DFT results

scalar-relativistic r2SCAN gives an isolated neutral Li–Lu atom pair (lowest-lying state found, taken as positive with the positive pole at Lu) a dipole moment (0.4 Å apart) of 0.56 D, a dipole moment (0.45 Å apart) of 0.80 D, a dipole moment (0.5 Å apart) of 1.05 D, a dipole moment (0.6 Å apart) of 1.61 D, a dipole moment (0.7 Å apart) of 2.09 D and a dipole moment (0.8 Å apart) of 2.34 D.

RPBE//r2SCAN+rVV10 gives the reaction AsH2* → AsH* + H* (decomposition of an adsorbed fragment; the group's H moves to a surface Si atom that is two bonds from its site, and its As atom bonds to a surface Si atom that is two bonds from its site) at the two atoms of one dimer (Si-AsH2 and Si-H) on otherwise clean Si(001)-2×1 (2.36 nm² cell) (remark: not checked against measurements; a bare dimer is flat rather than buckled in some state) a reaction energy (to the product, at the best site found) of -0.76 eV.

PBEsol on HSE06 geometries predicts that an arsenic atom occupying a silicon lattice site in β-Si3N4 (space group #176) (charge 0, spin 1/2, about Cs symmetry, nucleus: Si with 4 N at 1.73 Å, 3.13 Å from the atom with the most spin) (remark: this charge is never the stable one) has a net spin on the atom (in its Voronoi cell) of 0.009 electrons.

r2SCAN+rVV10//rev-vdW-DF2 gives the reaction Al(CH3)3Cl* → Al(CH3)3* + Cl* on Al/Ni-terminated NiAl(110) (remark: the same calculation in rev-vdW-DF2 missed its lab check; only an estimate, as no saddle converged) an activation barrier from the adsorbed reactant of 0.27 eV.